Simulation summary

With GLLB-SC, we obtain for CdSe3Zn2 (space group P3m1) (+1.5% uniaxial strain along [11-20], other dimensions held) a conduction-band effective mass of 0.11 m_e.
Calculations on IrPt (space group R-3m) with PET-OMat-S (machine-learned potential) yield a volume of 15.0 Å^3/atom.
With r²SCAN, we obtain for HfN5Nb2Zr2 (space group R3m) (-0.8% biaxial strain in the (0001) plane) a calculated electronic band gap of 0.00 eV.
Calculations on PtS4Ti (space group P2/m) with PBE0 yield a calculated electronic band gap of 1.59 eV.
With r²SCAN, we obtain for Hg2MgSe6Zn3 (space group Cc) (remark: doubtful: it includes the strain energy of another functional's geometry) an E_f of -0.75 eV/atom.
Calculations on Ag8KY (space group C2/m) with GGA-PBEsol yield a D(E) averaged from about 0.2 eV below to about 0.2 eV above E_F of 0.329 states/eV per atom.
Calculations on ordered Zr0.5Ti0.5Cu (space group Amm2) with EAM (force field) (remark: doubtful: it relaxed to a cell whose proportions differ from the given one's by over 8%) yield a volume of 15.4 Å^3/atom.
With PET-MAD-S 1.6 (machine-learned potential), we obtain for ordered TiSi0.5Ge0.5 (space group C2/m) (+2.4% biaxial strain in the (001) plane) a strain energy per atom of 9.129 meV atom⁻¹ and an average in-plane stress (tensile positive) of 3.865 GPa.
Calculations on CuFPPb (space group P4/mmm) with PET-MAD-S 1.6 (machine-learned potential) (remark: without LO-TO splitting) yield a highest phonon wavenumber at q = 0 (without LO–TO splitting) of 363 cm^-1.
With GGA-PBE, we obtain for Ru2PtNi (space group Cmmm) (on the lattice of Fe2PtNi) a net spin moment of 0.00 Bohr magnetons per atom.
Calculations on B7N8Sc (space group P-6m2) (on the lattice of AlB7N8) with vdW-DF2 yield a D(E) averaged from about 0.4 eV below to about 0.4 eV above E_F of 0.067 states/eV per atom.
With GGA-PBEsol, we obtain for Co2Si2Zr (space group I4/mmm) (-3% biaxial strain in the (001) plane) a volume of 12.6 Å^3/atom.